Calculated properties

Sc3Se5 (C2/m, no. 12) | r2SCAN+rVV10 | computed direct gap Eg^dir 1.10 eV